Computed values

[HSE06 ΔSCF] monoclinic HfO2(001) on amorphous SiO2, Hf atom (bonded to 6 O at 1.92 to 2.22 Å; 4.0 Å from the defect's centre; 1.7 Å into the monoclinic HfO2 from the interface) at interstitial H (charge +1; 0.5 Å into the amorphous SiO2 from the interface) in a stack (remark: atoms' shifts narrowly missed their lab check; one small model of the interface; the frozen core made Hf's shifts 21% too large in test molecules): E_B(Hf 4f, with defect) − E_B(Hf 4f, same atom without defect) = 0.32 eV
[rev-vdW-DF2] Si-terminated HfSi(210) (lattice constants b < c < a) with adsorbed CO (remark: this method missed its lab check on binding energies): harmonic Gibbs free energy of adsorption at 10 Pa and 200 °C = -0.23 eV, harmonic Gibbs free energy of adsorption at 10 Pa and 300 °C = 0.02 eV, harmonic Gibbs free energy of adsorption at 10 Pa and 400 °C = 0.26 eV
[PBEsol ΔSCF on r2SCAN geometries] 4H-SiC in P63mc, Cl on C's site next to Sc on Si's site, 4H polytype, charge 0, on the C site with 4 Si at 1.89 Å and the Si site with 4 C at 1.88 to 1.89 Å, atom: Si with 3 C at 1.85 Å and 2 Si at 2.43 to 2.45 Å, 2.7 Å from the defect (remark: such values missed their lab check; the frozen core may make Si's shifts 10 to 20% too large): ΔE_B(Si 2p) relative to the same site in the perfect lattice = -1.17 eV, Si 2p core-level shift with respect to the site-averaged pristine bulk value = -1.15 eV
[r2SCAN] wurtzite AlN in P6_3mc, lithium substituting for aluminum adjacent to yttrium substituting for aluminum, ground-state structure at each charge state q (remark: not checked against measurements): lowest diagonal component of the elastic dipole tensor in its principal axes, for charge state -1 and a Fermi level at the valence band edge (positive if it swells the crystal) = 2.8 eV, intermediate principal component of the defect elastic dipole in charge state -1, Fermi energy at the valence-band maximum, positive for a defect that expands the host = 27.3 eV, P_max(q = -1, E_F = E_VBM), largest eigenvalue of the elastic dipole tensor (positive = expansion) = 28.8 eV
[PBEsol on r2SCAN geometries] Ni2Al3 in P-3m1, Ag migration by the vacancy mechanism, on Ni's site, paired with a vacancy of Ni (remark: the same calculation in r2SCAN missed its lab check; the whole cell distorts, so it may depend on the cell's size; an upper bound): activation energy of diffusion at a fixed vacancy concentration = 2.62 eV
[RPBE on r2SCAN geometries] Mg atom occupying an W site in amorphous W50Si20N30, sample mean, one value per site (remark: not checked against measurements; a learned potential made the glass; other atoms move most in some hops; some hops end in hardly any well; sites were chosen for an easy hop of the host's atom): activation barrier for a jump into an adjacent vacant W site = 0.31 eV
[HSE06 on r2SCAN geometries] amorphous In-Ga-Zn oxide (In:Ga:Zn = 3:1:1), In atom (neighbours O at 2.07, 2.08, 2.10, 2.13 and 2.23 Å; nearest metal Zn at 3.05 Å; 2.74 Å from the defect) at interstitial H (charge +1; as a hydroxyl; nearest metals In at 2.6 Å, Ga at 2.7 Å, In at 2.7 Å, In at 2.9 Å and In at 3.0 Å) (remark: such values missed their lab check, which had only other elements; a learned potential made the glass): QCC C_Q for In-115 = -244 MHz, electric-field-gradient (EFG) asymmetry η = 0.65
[r2SCAN] amorphous oxide of In and Zn in the atomic ratio 1:5, O atom (bonded to 2 In and 2 Zn; 3.83 Å from the defect) at an O vacancy holding one H (charge -1; as H on metal; the missing O was bonded to 4 Zn; nearest metals Zn at 1.7 Å, Zn at 1.8 Å, Zn at 1.9 Å, Zn at 2.1 Å and Zn at 3.2 Å) (remark: not checked against measurements; a learned potential made the glass; it may ionize in a larger cell; metals trap two of the electrons, and in HSE06 such forms are almost never as stable as charge +1; without the cell's charged background, about 0.2 eV higher per unit of positive charge; with the core hole its sign may differ): O 1s binding energy shift in the initial-state approximation, relative to the O mean in the pristine film = 0.40 eV, defect-induced initial-state shift in the O 1s binding energy of the same atom = -0.25 eV
[rev-vdW-DF2] decomposition of surface-bound CH3CH2OH to surface-bound CH2CH2OH and H on Rh(111) with 9.9 coadsorbed F atoms per nm², in-plane cell area 1.01 nm² (remark: this method missed its lab check on clean surfaces' barriers; any barrier to entering the layer is left out): transition-state energy relative to the gas-phase reactant = -0.83 eV
[RPBE ΔSCF on r2SCAN+rVV10 geometries] clean (110) surface of copper, N atom (in H3N2; bonded to H and N, and to 2 Cu of the surface) of the adsorbed product of the step N2H4 → NHNH2* + H* (N2H4 dissociates at a bond to H), at a coverage of 0.93/nm² (remark: the product may have lower forms): N 1s BE (vs. E_F, one-point calibration to experiment) = 398.79 eV
[r2SCAN-D4//ωB97X-D3(BJ)] pre-reactive complex in the gas-phase insertion reaction of NiCl2 with SiHCl to give Ni(SiHCl2)Cl, triplet state (remark: not checked against measurements): H(298 K) − ΣH(free reactants, 298 K) = -119.7 kJ/mol
[r2SCAN ΔSCF on r2SCAN+rVV10 geometries] clean (0001) surface of cobalt, surface Co atom (bonded to 9 Co, and to Cl and Ta of the adsorbate; 0.1 Å above the adsorbate-free surface's top heavy atom) beside the adsorbed product of the step TaCl5 → TaCl4* + Cl*, at a coverage of 1.19/nm² (remark: its lab check passed, but had no case like this; its calibration, in a metal, may not carry over; the product may have lower forms; about the mean of a spin-split line): Co 2p3/2 BE (vs. E_F, one-point calibration to experiment) = 778.30 eV
[HSE06] an O vacancy with added H near the interface of Hf0.5Zr0.5O2/SiO2 on Si(001), 0.1 Å into the amorphous Hf0.5Zr0.5O2 from interface 2, the first interface of SiO2 with Hf0.5Zr0.5O2 (remark: one site in one model; the defect moves or rebonds away from this site; includes a wider rearrangement of the stack; a lower structure may be missing; not checked against measurements): binding energy E_b with respect to a free H atom (E_F at the Si CBM, E_b > 0 if bound) = 2.06 eV
[PBEsol] OH-terminated α-Al2O3(0001) with 15.3 bridging OH nm⁻², band of the Mo-Cl stretch of Cl bonded to Mo (the lower in wavenumber of 2 such; one mode per cell) at the reacting site after the step O-MoCl4* + H2O → O-MoCl3(OH)* + HCl (earlier: MoCl5 binds at O-H and loses Cl as HCl), in-plane cell area of 1.4 nm² (remark: not checked against measurements; the product may have lower forms; less sure, as it couples to atoms that were held): absolute IR intensity A per cell (E-field perpendicular to the surface) = 0.9 km/mol
[LC-ωPBE-D3(BJ)/SMD//B3LYP-D4] oxidation in aqueous solution of the Si-Si bond in SiH2-Si on an edge of a ten-silicon-atom cage capped with H, mimicking a (100) face, by H2O2 together with F⁻ ions, multi-step oxidation pathway, 3 extra explicit waters, 1 mol L⁻¹ pre-associated etchant (remark: this method missed its lab check): Δ‡G at 25 °C (greatest increase from the reactants or any preceding local minimum) = 124.2 kJ/mol, log10 of the pseudo-first-order Eyring rate constant per bond in s⁻¹ at 25 °C and 1 mol/L preassociated etchant = -9.0
[harmonic transition-state theory on optB88-vdW//rev-vdW-DF2] the reaction Al(CH3)3* → Al(CH3)2* + CH3* on Al-terminated Al3Ti(110) precovered with 3.6 N(CH3)2 per nm², 1.4 nm² cell (remark: the same calculation in rev-vdW-DF2 missed its lab check on clean surfaces' barriers; the layer rearranges into a higher form than its reference, and a lower one may exist; an adsorbed state may be short-lived; the barrier may be far too high, as the top wasn't joined to the reactant; no saddle, as the path falls straight to the products; further bonds break past the saddle): 300 °C reverse rate constant per site at unit coverages, log10(k/s⁻¹) = 3.5
[r2SCAN] Fe at the Σ19 (116)[1-10] symmetric tilt grain boundary in bcc Mo, energetically preferred site, 0.61 nm² of boundary area per solute atom: shortest Fe-Mo distance from the solute = 2.47 Å, Bader charge on the Fe solute atom = -0.41 e, magnetic moment of the Fe solute (Hirshfeld) = 2.14 μB, V_Vor(Fe solute) = 13.6 Å^3
[r2SCAN+rVV10] dimerized Ge(100) (2×1) fully covered by OH/H pairs, one per dimer, with the OH groups in line along one side of the row, surface Ge atom (bonded to 3 Ge, and to O of the adsorbate; 1.7 Å below the adsorbate-free surface's top heavy atom) beside reacted CO (turned into CHO2 (with OH from the slab, on Ge)), at a coverage of 0.78/nm² (remark: other products may be lower): shortest Ge–Ge bond = 2.44 Å, d_max(Ge–Ge) = 2.50 Å, surface–adsorbate Ge–O bond length = 1.88 Å
[ωB97X-D3(BJ)] HfH3Cl···SiH3Cl product complex formed by gas-phase ligand exchange between HfH2Cl2 and SiH4, multiplicity: singlet: Si–Cl distance (bond formed in the reaction) = 2.12 Å, Mayer bond order of the Si–Cl bond formed in the reaction = 0.94
[RPBE ΔSCF on r2SCAN+rVV10 geometries] clean (110) surface of tantalum, Cl atom (in BCl2; bonded to B, and to 3 Ta of the surface) of the adsorbed product of the step BCl3 → BCl2* + Cl*, at a coverage of 0.81/nm² (remark: not checked against measurements; the product may have lower forms): Cl 2p3/2 binding energy shift relative to Cl bonded to B in gas-phase BCl3 (work function of the adsorbate-free surface added) = -1.93 eV
[r2SCAN] amorphous oxide with a metal composition of In:Ga:Zn = 3:2:1, O atom (bonded to 1 In, 1 Ga and 2 Zn; 2.81 Å from the defect) at an O vacancy with one H 2.8 Å away (charge -1; as H on metal; the missing O was bonded to 4 In; the metals nearest to the vacant site are In at 1.7 Å, In at 2.0 Å, In at 2.2 Å, In at 2.4 Å and Ga at 3.4 Å) (remark: such values missed their lab check; a learned potential made the glass; it may ionize in a larger cell; metals trap two of the electrons, and in HSE06 such forms are almost never as stable as charge +1): C_Q (e²qQ/h) of ¹⁷O = 3.66 MHz, electric-field-gradient (EFG) asymmetry η = 0.73
[ωB97M(2) with measured sublimation enthalpies and rev-vdW-DF2's formation energy of the solid] reaction 3 Mo(N(CH3)2)4(g) + SiH3N(CH3)2(g) → Mo3Si(s) + 8 HN(CH3)2(g) + 5 CH3NCH2(g) (remark: the same calculation in ωB97M-V missed its lab check): heat of reaction at 298 K (ΔH) = -1.64 eV
[DD-PBE0 on HSE06 geometries] MgO in Fm-3m, Cr on Mg's site, charge +1, spin 3/2, about Oh symmetry, nucleus: Cr with 6 O at 2.02 Å, part of the defect and with the most spin (remark: transition-metal guests' couplings missed their lab check; the orbital term is left out, and may be large): A_iso(⁵³Cr) = 31.1 MHz, axial part (A∥ − A_iso)/2 of the ⁵³Cr hyperfine tensor = 0.00 MHz
[r2SCAN] diffusion of the pair of substitutional Ta and a vacancy on Ni sites in bulk CsCl-type NiAl (remark: not checked against measurements): migration energy barrier = 2.76 eV
[r2SCAN-D4//ωB97X-D3(BJ)] gas-phase dissociative electron attachment e⁻ + Ti(MeCp)H3 → Ti(MeCp)H2⁻ + H (remark: not checked against measurements): thermochemical threshold E_th(0 K) = 1.57 eV
[HSE06] α-quartz SiO2 in P3221, As on Si's site next to S on O's site, in its lowest form at each charge (remark: the supercell may bias an open shell's anisotropy; not checked against measurements): (+1/0) charge transition level above the VBM at -1.5% hydrostatic volume change = 4.243 eV, (+1/0) charge transition level above the VBM at +1.5% hydrostatic volume change = 4.132 eV, defect level E(+1/0) − E_v, (001) biaxial strain of -2% = 4.286 eV, defect level E(+1/0) − E_v, (001) biaxial strain of +2% = 4.067 eV, ε(+1/0) − E_VBM for the lowest-energy orientation under [100] uniaxial stress at -1% strain = 4.232 eV, ε(+1/0) − E_VBM for the lowest-energy orientation under [100] uniaxial stress at +1% strain = 4.166 eV
[PBEsol in Quantum ESPRESSO on r2SCAN+rVV10 geometries] (001)-oriented ferroelectric BaTiO3 film (P4mm) sandwiched between short-circuited nickel-terminated NiAl(001) electrodes, monodomain ferroelectric of 17 cation planes with TiO2 terminations, CsCl-type NiAl epitaxially strained to it, atomically sharp interfaces (remark: the same calculation in HSE06 missed its lab check; carriers spilled into the film in r2SCAN+rVV10, so barriers and fields reflect a pinned band edge, not the interface): electron barrier height for polarization directed away from the interface = 0.04 eV, Schottky barrier for electrons Φ_Bn (P toward the contact) = -0.27 eV, φ_Bp at the interface where P points from the electrode into the film = 1.77 eV, φ_Bp at the interface where P points from the film into the electrode = 2.08 eV
[r2SCAN] TiRu in Pm-3m, indium diffusion via vacancies, substitutional on the Ti site, paired with a Ti vacancy, chemical potentials limited by the elemental phases or spontaneous vacancy formation, competing compounds neglected (remark: this method missed its lab check; an upper bound; diffusion in real samples may be far faster): E_a for diffusion, equilibrium c_v, Ru-rich = 4.83 eV, E_a for diffusion, equilibrium c_v, Ti-rich = 6.53 eV
[HISS] C in Fd-3m, Be on C's site next to a vacancy of C, net spin 2 μB at charge -2 and 1 μB at charge -3 (remark: an unsure charge correction; from an extrapolated curve; such barriers missed their lab check, and real ones can be far lower): classical electron trapping barrier from configuration-coordinate potential energy curves, defect charge -2 before capture = 0.25 eV
[r2SCAN] amorphous oxide of In and Zn in the atomic ratio 1:2, Zn atom (bonded to 5 O; to 4 O without the defect; 2.34 Å from the defect) at interstitial H (charge +1; as a hydroxyl; nearest metals Zn at 2.3 Å, Zn at 2.5 Å, In at 2.7 Å, In at 2.7 Å and In at 2.7 Å) (remark: such values missed their lab check; a learned potential made the glass): ⁶⁷Zn quadrupolar coupling constant C_Q = -23.5 MHz, electric-field-gradient (EFG) asymmetry η = 0.70
[HSE06] tetragonal SrTiO3 in I4/mcm, Au on Ti's site, charge -2, spin 1/2, about C1 symmetry, nucleus: O with 1 Ti at 1.75 Å, 1 Au at 2.31 Å and 3 Sr at 2.45 to 3.08 Å, 2.31 Å from the atom with the most spin (remark: this charge is never the stable one; some of the distortion may be the host's own): net p-electron spin within the atom's projector augmented-wave sphere = -0.001 electrons
[HSE06-D3(BJ)//r2SCAN+rVV10] β-Si3N4(0001) slab capped with 6.0 NH2/nm² and 6.0 NH/nm², etch step (*N)SnF3 + HF(g) → *NH + SnF4(g) (HF breaking the last Sn-N back bond; once the site has reacted with 2 HF; Sn in place of the reacting Si atom; the site also has a dative bond to *NH; the site also has a dative bond to *NH2), simulation cell of 1.50 nm² (remark: r2SCAN+rVV10 missed its lab check on barriers): E_act (adsorbed reactants → TS) = 1.46 eV